{"compound": "SiN adsorbed on the Al/Ir-terminated IrAl(110) surface", "method": "optB88-vdW//rev-vdW-DF2", "remark": "the same calculation in rev-vdW-DF2 missed its lab check", "formation energy w.r.t. NH₃(g) + SiH₄(g) + H₂(g) [eV]": -0.19}
{"compound": "extra H atom at an interstitial site near the amorphous ZrO₂/amorphous SiO₂ interface", "system": "4.6 Å into the amorphous ZrO2 from interface 1, bonded to 1 O at charge +1, bonded to 3 Zr at charge -1, Fermi level at the VBM of amorphous ZrO2, against H2 molecules", "method": "r²SCAN", "remark": "one site in one model; its depth differs with its charge; not checked against measurements", "E_f (q = -1) [eV]": 3.43}
{"compound": "CHOH on Mo(110) precovered with 1.7 ethylbenzene molecules per nm²", "system": "1.75 nm² cell, PhEt: ethylbenzene", "method": "r²SCAN+rVV10//rev-vdW-DF2", "remark": "the same calculation in rev-vdW-DF2 missed its lab check on clean surfaces; the search may have missed a lower arrangement of the layer", "formation energy w.r.t. CH₄(g) + H₂O(g) + H₂(g) [eV]": 1.14}
{"compound": "oxygen vacancy near the a-Al₂O₃/a-InGaZn₄O₇ interface", "system": "0.2 Å into the amorphous Al2O3 from interface 1, at a site bonded to 1 Al + 1 Ga + 2 Zn, Fermi level at the VBM of amorphous InGaZn4O7, against O2 molecules", "method": "HSE", "remark": "one site in one model; a nearby site is lower; a lower state of another sort isn't counted; not converged with the cell's size; a lower structure may be missing; not checked against measurements", "E_f (q = +2) [eV]": -0.41}
{"compound": "fluorine substituting for oxygen in amorphous indium zinc oxide with In:Zn = 1:5", "system": "at an O site originally bonded to Zn at 1.94 Å, Zn at 1.94 Å, Zn at 2.03 Å, Zn at 2.14 Å, Fermi level at the conduction band minimum, against ½F2 and ½O2", "method": "HSE", "remark": "a learned potential made the glass; not checked against measurements; one site in one model", "E_f (q = +1) [eV]": -1.59, "E_f (q = -1) [eV]": 0.00}
{"compound": "Ta(NH)F₅(ads) on nitrogen-terminated ε-TaN(101̄1)", "method": "rev-vdW-DF2", "remark": "this method missed its lab check; some starts fell apart, so it may be short-lived", "formation energy w.r.t. Ta(s) + HF(g) + NH₃(g) + H₂(g) [eV]": -9.71}
{"compound": "AlH₂(N(CH₃)₃) on RuAl(100) terminated by aluminum", "method": "optB88-vdW//rev-vdW-DF2", "remark": "the same calculation in rev-vdW-DF2 missed its lab check", "formation energy w.r.t. Al(s) + CH₄(g) + NH₃(g) + H₂(g) [eV]": 1.19}
{"compound": "atomic H adsorbed on Al/Ni-terminated NiAl(110) precovered with 8.5 CH3 per nm²", "system": "0.94 nm² cell", "method": "optB88-vdW//rev-vdW-DF2", "remark": "the same calculation in rev-vdW-DF2 missed its lab check on clean surfaces", "ΔEf (vs. H₂(g)) [eV]": -0.17, "change in adsorbate binding energy from the clean surface (positive = weakened, negative = strengthened) [eV]": 0.08}